Simulation summary

Compound & System & Theory & Remark & Result \\
\hline
substrate-free ZrO2 film 6 cation layers thick, cut parallel to the (110) plane of the tetragonal P42/nmc crystal & indices based on a 3.6 × 3.6 × 5.2 Å unit cell, +3% in-plane biaxial strain, no adsorbates, symmetry imposed & r²SCAN on r²SCAN+rVV10 geometries & not checked against measurements; keeps its phase only while its symmetry is held & surface energy (mean of both faces, relative to the equally strained crystal) 2.07 J/m^2; E − E_bulk(monoclinic P21/c, unstrained) 739.5 meV per cation; magnitude of the vacuum-level offset between the two faces 0.01 eV \\
slab model of the antipolar orthorhombic Pbca HfO2 (100) surface (free-standing, 6 cation layers) & indexed with a = 10.0 Å, b = 5.2 Å, c = 5.0 Å, clean slab biaxially strained by +1.5% & one-shot HSE06 on r²SCAN+rVV10 orbitals and geometries & not checked against measurements; it may have no barrier to the lower form; only metastable & surface energy (mean of both faces, relative to the equally strained crystal) 1.86 J/m^2; E − E_bulk(monoclinic P21/c, unstrained) 601.5 meV per cation \\